{"formula": "NiPdSi", "sg": "No. 38", "xc": "revPBE", "DOS near EF (about ±0.2 eV) [states/eV per atom]": 0.257}
{"formula": "MoVN2", "sg": "No. 164", "case": "biaxially strained by +2.4% in the (0001) plane", "xc": "MACE-MPA-0 (machine-learned potential)", "strain energy per atom [meV/atom]": 18.11, "average of the two in-plane principal stresses (tension taken as positive) [GPa]": 12.02}
{"formula": "Ta4C3N", "sg": "No. 221", "xc": "DFT-PBE", "polycrystalline longitudinal elastic wave velocity vl [km s⁻¹]": 6.458, "transverse sound velocity vt of the polycrystalline aggregate [km s⁻¹]": 3.776, "Debye temperature from elastic constants [K]": 558.5}
{"formula": "NbHf2ZrN4", "sg": "No. 65", "case": "-2.4% uniaxial deformation along [010]", "xc": "DFT-PBE", "mean atomic volume [A^3/atom]": 11}
{"formula": "SiIn", "sg": "No. 186", "xc": "rSCAN", "calculated Eg [eV]": 0.0}
{"formula": "Mo2NbS3Se3", "sg": "No. 156", "case": "biaxially strained by +2.25% in the (0001) plane", "xc": "r²SCAN+D3(BJ)", "mean atomic volume [A^3/atom]": 20}
{"formula": "C15 Co2Hf", "sg": "No. 227", "case": "spin-unpolarized", "xc": "DFT-r2SCAN", "remark": "doubtful: it includes the strain energy of another functional's geometry", "energy relative to the ferromagnetically initialized state [meV per Co atom]": 152.9}
{"formula": "InAu3Sb", "sg": "No. 10", "case": "+1.5% uniaxial deformation along [001]", "xc": "DFT-PBEsol", "maximum first-shell In–neighbour separation r_max [angstrom]": 3.513, "mean transverse strain ε_trans [%]": -0.599}